At the r2SCAN+U level, SnMnY2O6 (R3, no. 146) (absolute temperature 600 K) shows a phonon frequency at which cumulative κ_lat reaches 50% of the total of 59 cm-1 and a phonon frequency at which cumulative κ_lat reaches 90% of the total of 166 cm-1.
According to r²SCAN, ZnMg2O3 (Cmc2_1, no. 36) (absolute temperature 300 K) has a phonon frequency at which cumulative κ_lat reaches 50% of the total of 80 cm-1 and a phonon frequency at which cumulative κ_lat reaches 90% of the total of 228 cm-1.
At the r2SCAN+rVV10 level, ordered MgTe0.5Se0.5 (R3m, no. 160) (absolute temperature 300 K) shows a phonon frequency at which cumulative κ_lat reaches 50% of the total of 43 cm-1 and a phonon frequency at which cumulative κ_lat reaches 90% of the total of 85 cm-1.
At the r²SCAN level, Ga3Li4Si3O12Cl (P-43n, no. 218) (absolute temperature 300 K) shows a phonon frequency at which cumulative κ_lat reaches 50% of the total of 51 cm-1 and a phonon frequency at which cumulative κ_lat reaches 90% of the total of 90 cm-1.